formula  symmetry  system  method  remark  result
an isolated pair of neutral C and V atoms  -  lowest electronic state found, relative to the separate atoms  scalar-relativistic r2SCAN  not checked against measurements; r2SCAN's free V atom has a configuration that isn't the lowest in CCSD(T)  pair interaction energy at an interatomic distance of 1.2 Å 1.519 eV; pair interaction energy at an interatomic distance of 1.3 Å -1.386 eV; pair interaction energy at an interatomic distance of 1.4 Å -2.973 eV
Ne + Br system (two neutral atoms in free space)  -  lowest electronic state found, the interaction energy over the bare nuclei's repulsion  scalar-relativistic r2SCAN  not checked against measurements  ratio of the interatomic potential to the unscreened nuclear Coulomb repulsion at 0.45 Å 0.0868; ratio of the interatomic potential to the unscreened nuclear Coulomb repulsion at 0.5 Å 0.0719; ratio of the interatomic potential to the unscreened nuclear Coulomb repulsion at 0.6 Å 0.0506; ratio of the interatomic potential to the unscreened nuclear Coulomb repulsion at 0.7 Å 0.0351; ratio of the interatomic potential to the unscreened nuclear Coulomb repulsion at 0.8 Å 0.0237; ratio of the interatomic potential to the unscreened nuclear Coulomb repulsion at 0.9 Å 0.0161
Ge grain-boundary diffusion in fcc Cu along the Σ5 (210)[001] symmetric tilt boundary  -  -  r²SCAN  this method missed its lab check  total activation energy for diffusion along [001] 0.97 eV; total activation energy for diffusion along [1$\bar{2}$0] 1.06 eV; activation energy in the easiest direction minus the bulk value -0.78 eV; Q$_{gb}$,min − Q$_{bulk}$ + E$_{seg}$ -1.20 eV
GeAsSe  Pnna  carbon interstitial defect ($\mathrm{C_{i}}$)  r2SCAN+rVV10 with HSE06 band edges  a lower state may be missing  zero-phonon line for electron capture in charge state +1 1.35 eV; reorganisation energy λ for electron capture by a centre of charge +1 0.21 eV; average phonon energy ⟨ħω⟩ for electron trapping at a defect of charge +1 20 meV; Huang–Rhys factor (lower bound) for electron capture in the +1 charge state 10.6; classical nonradiative multiphonon (NMP) barrier for electron capture in charge state +1 1.54 eV; emission linewidth at 300 K for electron capture by the +1 charge state 0.25 eV
surface step SiCH3* + H* → CH4* + Si* over Ni/Si-terminated NiSi(111)  -  -  harmonic transition-state theory on optB88-vdW//rev-vdW-DF2  the same calculation in rev-vdW-DF2 missed its lab check on barriers  log10 of the forward rate coefficient in s⁻¹ per surface site at 200 °C, for unit coverages of the reactants -11.2; log10 of the forward rate coefficient in s⁻¹ per surface site at 300 °C, for unit coverages of the reactants -7.0; log10 of the forward rate coefficient in s⁻¹ per surface site at 400 °C, for unit coverages of the reactants -4.1; lg(k$_{rev}$/s⁻¹) at 300 °C, site-normalised, unit coverages -3.5
wurtzite-type Al$_{0.75}$Sc$_{0.25}$N containing Hf at 6.25% of cation sites and charge-balancing cation vacancies at 2.08% of cation sites  -  (0001) film at -1% biaxial strain, one quasi-random Al32Sc12Hf3N48 cell, single domain  LDA  the same calculation in r2SCAN+rVV10 missed its lab check  piezoelectric strain coefficient d$_{33}$,f of a clamped thin film, normal to the film plane 12.76 pm/V
bond-breaking step that turns adsorbed Ti(NH)Cl3 into adsorbed TiNCl3 plus hydrogen adatom on N/Ti-terminated TiN(100)  -  -  rev-vdW-DF2  this method puts whole depositions too far uphill  energy of reaction with all species adsorbed separately 1.02 eV
polar orthorhombic (Pca21) Hf$_{0.5}$Zr$_{0.5}$O$_{2}$ with C on 6.25% of the cation sites  -  stress-free, one quasi-random Hf15Zr15C2O64 cell, uniform polarization reversal with oxygen crossing the cation planes, through Pbcm  LDA  the same calculation in r2SCAN+rVV10 missed its lab check; real films switch at far lower fields  theoretical intrinsic coercivity from the steepest slope of the polarization-reversal path, forward 32.1 MV/cm; intrinsic coercive field from the maximum slope of the switching path, backward 57.4 MV/cm
amorphous InGaZnO4 (cooled at 270 K/ps)  -  Zn atom (bonded to 4 O; 3.76 Å from the defect) at interstitial H (charge -1; as H on metal; nearest metals Zn at 1.6 Å, In at 2.1 Å, Ga at 2.3 Å, Ga at 2.9 Å and Ga at 3.0 Å)  r²SCAN  not checked against measurements; a learned potential made the glass; usually not the lowest form at this charge; without the cell's charged background, about 0.2 eV higher per unit of positive charge; with the core hole its sign may differ  initial-state Zn 1s core-level binding energy shift relative to the Zn average in the defect-free film -0.57 eV; Zn 1s BE shift (initial state only, same atom, defective minus pristine) -0.17 eV
non-crystalline LaAlO$_{3}$  -  reaction La-O + H2O → La-OH + H-O of one molecule with one La-O bond, at one 2.67 Å bond picked as typical, with the attacked La bonded to 7 O, and the leaving O to 1 Al and 3 La at angles of 100°, 102° and 103° to the bond  PBE0-D3(BJ) on r2SCAN+rVV10 geometries  a learned potential made the glass  calculated E$_{g}$(Γ) before the molecule arrives 6.00 eV
Ru(0001), with a quarter layer of O in hcp hollows (2×2)  -  C atom (in CH3; bonded to 3 H, and to Ru of the surface) of reacted HfCp2Me2 (split into C11H13Hf (on O) and CH3 (on Ru)), coverage 0.99 per nm²  RPBE ΔSCF on r2SCAN+rVV10 geometries  not checked against measurements; other products may be lower  core-level C 1s binding-energy shift (relative to C bonded to 3 H and Hf in gaseous HfCp2Me2, after adding the adsorbate-free surface's work function) -0.71 eV
2H-WSe2 (P63/mmc) with Ta on 2% of the W sites (3.2×10²⁰ cm⁻³)  -  bulk layered crystal, periodic array of neutral dopants, at the undoped r2SCAN+rVV10 lattice, no spin-orbit coupling  TASK on r2SCAN+rVV10 geometries  the same calculation in HSE06 missed its lab check  c-axis optical mass m*$_{opt}$ (undoped host, rigid bands, same hole concentration) 0.917 m_0; Drude optical mass transverse to c for the rigid valence bands of the undoped host with the same number of holes 0.777 m_0
OH-terminated α-cristobalite SiO$_{2}$(101) (4.9 single Si-OH per nm²) after uptake of 3.7 HCl per nm²  -  removal of one surface atom as H2O(g), 1.63 nm² cell  r2SCAN+rVV10  not checked against measurements; an upper bound  removal energy at the easiest site found, with any ligands taken from the surface 1.15 eV
reaction NiCp(NO)* + H* → Ni(NO)* + CpH* on Al/Ni-terminated NiAl(110)  -  -  harmonic transition-state theory on r2SCAN+rVV10//rev-vdW-DF2  the same calculation in rev-vdW-DF2 missed its lab check on barriers; the saddle is only one stage's, and another may be higher; DFT didn't follow the whole path  log10 of the forward rate coefficient in s⁻¹ per surface site at 200 °C, for unit coverages of the reactants -13.3; log10 of the forward rate coefficient in s⁻¹ per surface site at 300 °C, for unit coverages of the reactants -8.5; log10 of the forward rate coefficient in s⁻¹ per surface site at 400 °C, for unit coverages of the reactants -5.1; lg(k$_{rev}$/s⁻¹) at 300 °C, site-normalised, unit coverages 6.3
c-BN  -  substitutional yttrium on the boron site ($\mathrm{Y_{B}}$), neutral, 1e20 defects/cm³  r2SCAN + T-matrix and Boltzmann transport  this method missed its lab check  average rate of phonon scattering by defects at 3 THz from bond-stiffness changes alone 1.8 ns⁻¹; average rate of phonon scattering by defects at 4 THz from bond-stiffness changes alone 7.0 ns⁻¹; average rate of phonon scattering by defects at 6 THz from bond-stiffness changes alone 73 ns⁻¹; average rate of phonon scattering by defects at 8 THz from bond-stiffness changes alone 500 ns⁻¹; average rate of phonon scattering by defects at 12 THz from bond-stiffness changes alone 210 ns⁻¹; average rate of phonon scattering by defects at 16 THz from bond-stiffness changes alone 150 ns⁻¹
the aqueous cleavage of the Si-Ge bond of SiH2(OH)-Ge(SiH3)3 (a cluster model of SiGe) by OH⁻  -  3 further explicit waters, etchant at 1 mol/L, direct path with no adduct  ωB97M-V/C-PCM//B3LYP-D4  this method missed its lab check; the change with temperature is unreliable; ωB97M-V's barriers for Ge and SiGe are far above those from measured etch rates  log10 of the reaction rate per bond in 1/s from the Eyring equation at 80 °C with 1 M etchant 4.4
cathodic reaction of [Pt(OH)$_{5}$(H$_{2}$O)]⁻ with 2 H⁺ and 2 e⁻ to give [Pt(OH)$_{3}$(H$_{2}$O)]⁻ and 2 H$_{2}$O in aqueous media  -  -  ωB97M-V/SMD//B3LYP-D4 with 12 explicit outer waters plus a DLPNO-CCSD(T) correction found without them  the method's mean absolute error on like measurements is 0.09 V  E⁰ vs. standard hydrogen electrode 0.82 V
interstitial O in non-crystalline In-Zn oxide of metal ratio In:Zn = 5:1  -  at a site where it rests at charge 0 as a peroxide ion, with O bonded to In at 2.19 Å, In at 2.20 Å, In at 2.64 Å, and O bonded to In at 2.13 Å, In at 2.29 Å  HSE06  a learned potential made the glass; not checked against measurements, and a related check on crystals missed; one site in one model; includes a lasting rearrangement of the glass  (0/−2) charge transition level above the VBM 1.70 eV
the gas-phase reaction SiMe3(NMe2) → SiMe2(NMe2) + Me  -  -  a collision-limit estimate on CCSD(T)//PBE0-D3(BJ)  not checked against measurements  upper bound on log10(k∞/s⁻¹) at 200 °C -22.9; upper bound on log10(k∞/s⁻¹) at 300 °C -15.7; upper bound on log10(k∞/s⁻¹) at 400 °C -10.6
amorphous multicomponent oxide with In, Ga and Zn cations in a mole ratio of 4:1:1  -  O atom (of a hydroxyl; neighbours Ga at 1.84 Å (which has 4 O), In at 2.20 Å (6 O); H at 0.967 Å; 0.97 Å from the defect) at interstitial H (charge -1; as a hydroxyl; nearest metals Ga at 2.5 Å, Zn at 2.7 Å, In at 2.7 Å, Zn at 3.1 Å and In at 3.2 Å)  r²SCAN  such values missed their lab check; a learned potential made the glass; it may ionize in a larger cell; metals trap two of the electrons, and in HSE06 such forms are almost never as stable as charge +1; the sign means little, as η is near 1  nuclear quadrupole coupling constant C_Q of ¹⁷O -7.32 MHz; asymmetry parameter of the nuclear quadrupole interaction 0.97
the gas-phase dissociation IrO → Ir + O  -  -  r2SCAN-D4//ωB97X-D3(BJ)  not checked against measurements; includes a large, rough spin-orbit shift; a ground state's spin is unsure  0 K bond dissociation energy 4.94 eV
pristine platinum (111) surface  -  one impact of a neutral 4 eV Xe atom, incident at 45° from the normal, on a line that passes 0.94 Å from Pt at the top and 1.90 Å from Pt at the top, slab at 0 K  r2SCAN molecular dynamics  not checked against measurements; the total energy wasn't well conserved; the error in the total energy is over a tenth of the energy lost; one trajectory, not a mean  reflected Xe kinetic energy 2.49 eV; final-to-initial energy ratio of scattered Xe 62.2 %
mono-H-terminated Si(100)-(2×1) (one H bonded to each dimer atom)  -  etch step (*Si)2(*SiH)GeF + HF(g) → (*Si)2GeF2 + *SiH2 (HF breaking the Ge-Si dimer bond; Ge in place of the reacting Si atom), 1.18 nm² cell  HSE06-D3(BJ)//r2SCAN+rVV10  r2SCAN+rVV10 missed its lab check on barriers  forward activation barrier starting from the adsorbed reactant 1.62 eV; energy of the TS referenced to the separated reactants 1.22 eV; reverse barrier 1.74 eV
gaseous SnF4(C2H4)  -  -  PBE0-D3(BJ)  -  R(Sn-F), central atom-ligand 1.896 Å; min. d(Sn-C) (central atom–ligand) 2.848 Å; longest Sn-C bond length, centre to ligand 2.852 Å; IAO atomic charge at the Sn centre 2.17 e; q$_{Bader}$(Sn), central atom 2.68 e
O-transfer step from adsorbed CH$_{2}$CH(CH$_{2}$)O to the Mo(111) surface, CH$_{2}$CH(CH$_{2}$)O* → CH$_{2}$CHCH$_{2}$* + O*  -  -  optB88-vdW//rev-vdW-DF2  not checked against measurements  energy of reaction with all species adsorbed separately -1.23 eV
fragmentation pathway [GeBr$_{2}$I]⁺ → GeBr$_{2}$ + [I]⁺ (gas phase)  -  -  ωB97M-V//ωB97X-D3(BJ)  not checked against measurements  ΔE of dissociation at 0 K 3.13 eV
the aqueous conversion of [Zn(CH4N2S)(H2O)5]²⁺ (octahedral, singlet, ligand bound by 1 S) to [Zn(CH4N2S)(H2O)4]²⁺ (trigonal bipyramidal, singlet, ligand bound by 1 S)  -  balanced by liquid water; ligand, in any protonation state: thiourea  PBE0-D3(BJ)/SMD//B3LYP-D4 with no outer waters  not checked against measurements  ΔG⦵ at 25 °C -1.7 kJ mol⁻¹
amorphous In-Ga-Zn oxide (In:Ga:Zn = 2:2:1)  -  In atom (bonded to 6 O; 3.11 Å from the defect) at interstitial H (charge -1; as H on metal; nearest metals Ga at 1.5 Å, Ga at 2.5 Å, In at 2.6 Å, In at 3.0 Å and In at 3.1 Å)  HSE06 on r2SCAN geometries  such values missed their lab check, which had only other elements; a learned potential made the glass; usually not the lowest form at this charge; includes a lasting rearrangement of the glass  ¹¹⁵In NQCC (C_Q) -219 MHz
atomic F on mono-H-terminated Ge(111)  -  coverage 0.80 per nm²  rev-vdW-DF2//r2SCAN+rVV10  not checked against measurements; a self-trapped state could be lower; the gap nearly closes, so it's sensitive to the cell and method; at best metastable, as a reacted form is lower in r2SCAN+rVV10  adsorption energy (negative if bound) -3.28 eV; adsorption energy relative to ½ F$_{2}$ -2.10 eV
loss of one H atom from adsorbed Ta(CH$_{3}$) to the surface, forming Ta(CH$_{2}$)* and H*, on Si-terminated TaSi$_{2}$(10$\bar{1}$2)  -  -  harmonic transition-state theory on r2SCAN+rVV10//rev-vdW-DF2  the same calculation in rev-vdW-DF2 missed its lab check on barriers; the barrier may be too low, as DFT didn't follow the whole path  base-10 logarithm of the forward reaction rate constant in s⁻¹ at 200 °C 0.2; base-10 logarithm of the forward reaction rate constant in s⁻¹ at 300 °C 2.2; base-10 logarithm of the forward reaction rate constant in s⁻¹ at 400 °C 3.6; lg(k$_{rev}$/s⁻¹) at 300 °C, site-normalised, unit coverages 5.5
gaseous ZrCl3(Me-amd)⁻  -  doublet, anion of: trichloro(N,N'-dimethylacetamidinato)zirconium  ωB97X-D3(BJ)  -  maximum Hirshfeld spin population on a single Cl atom 0.05; Hirshfeld spin population on the N,N'-dimethylacetamidinato ligand 0.12
aqueous [Mn(C6H4O2)(H2O)4]  -  octahedral, sextet, ligand bound by 2 phenolic O; ligand, in any protonation state: catecholate  B3LYP-D4/C-PCM with no outer waters  -  shortest bond length from Mn to the ligand's phenolic O 2.087 Å; longest bond length from Mn to the ligand's phenolic O 2.094 Å; min. Mn–water bond length 2.263 Å; longest Mn–OH2 bond length 2.304 Å